We ran HSE06 + Boltzmann transport with a constant relaxation time on orthorhombic WB (relaxed using the r2SCAN functional, c the shortest axis and b the longest) (remark: the same calculation in r2SCAN missed its lab check on Hall coefficients for a constant mean free path) and found that its ordinary weak-field Hall coefficient at 295 K (negative if electron-like) (field along a) is -0.745 ×10⁻¹⁰ m³/C, its ordinary weak-field Hall coefficient at 295 K (negative if electron-like) (field along b) is -0.853 ×10⁻¹⁰ m³/C, its ordinary weak-field Hall coefficient at 295 K (negative if electron-like) (field along c) is -2.07 ×10⁻¹⁰ m³/C and its ordinary weak-field Hall coefficient at 295 K (negative if electron-like) (averaged over directions) is -1.22 ×10⁻¹⁰ m³/C. When Ag at the Ge position in zinc-blende Ge<sub>0.5</sub>Si<sub>0.5</sub> is calculated with G0W0@r²SCAN + r²SCAN relaxation energies (remark: less sure for a partly filled d or f shell; not converged with the cell's size; not checked against measurements), the transition level above valence band (0/-1) is 0.65 eV. We ran r2SCAN meta-GGA on a freestanding 1.24-nm-thick (110)-oriented thin film of CoSi (#198) (24-atomic-layer slab, Si-terminated on both sides, each cut 0.58 Å above the next Co/Si layer, transport along [001] at 300 K, projected onto atomic spheres) (remark: magnetic here, unlike the bulk, perhaps spuriously; functionals differ widely on its moments) and found that its share of the ballistic conductance (layer 19 from the top, Si) is 0.4 %, its share of the ballistic conductance (layer 20 from the top, Co/Si) is 3.6 %, its share of the ballistic conductance (layer 21 from the top, Co) is 3.8 %, its share of the ballistic conductance (layer 22 from the top, Co) is 4.0 %, its share of the ballistic conductance (layer 23 from the top, Co/Si) is 7.3 % and its share of the ballistic conductance (layer 24 from the top, Si) is 1.6 %. We ran r²SCAN+rVV10 on Na-Ga co-doped wurtzite ZnO with 25% Na and 25% Ga on the cation sites (zero stress, single Zn<sub>24</sub>Na<sub>12</sub>Ga<sub>12</sub>O<sub>48</sub> SQS, lowest-energy unconstrained switching path found, 48 f.u. reversed) and found that its volume per cation site (at the transition state) is 24.96 Å³, its c/a ratio (at the transition state) is 1.536 and its calculated band gap (at the transition state) is 0.8 eV.